{"formula": "cubic Dy₂O₃", "case": "chromium at an interstitial site (Crᵢ)", "xc": "HSE06", "distance from the Cr atom to its nearest neighbour, O (charge +4) [Å]": 1.77, "distance from the Cr atom to its nearest neighbour, O (charge +3) [Å]": 2.03, "distance from the Cr atom to its nearest neighbour, O (charge +2) [Å]": 2.07, "distance from the Cr atom to its nearest neighbour, O (charge +1) [Å]": 2.31, "distance from the Cr atom to its nearest neighbour, O (charge 0) [Å]": 1.97}